We ran HSE on In2Al3P3Sb2 (R3m) and found that its computed largest eigenvalue gap in the neighborhood of the Fermi level is 0.318 eV and its computed energy gap between occupied and unoccupied states is 0.318 eV.

When a sheet of NbMo2Se6 is calculated with HISS (remark: doubtful), the computed largest eigenvalue gap in the neighborhood of the Fermi level is 0.808 eV.

We ran AM05 on bismuth substituting for germanium in tetragonal Ge2 Ni1 Pt1 Ti2 (P4̄m2) (on 1 of 8 sublattice sites) and found that its computed largest eigenvalue gap in the neighborhood of the Fermi level is 0.313 eV and its computed energy gap between occupied and unoccupied states is 0.000 eV.

When silicon substituting for phosphorus in trigonal B1 Ga1 P1 Sb1 (P3m1) (on 1 of 9 sublattice sites) is calculated with HSE, the computed largest eigenvalue gap in the neighborhood of the Fermi level is 0.987 eV and the computed energy gap between occupied and unoccupied states is 0.000 eV.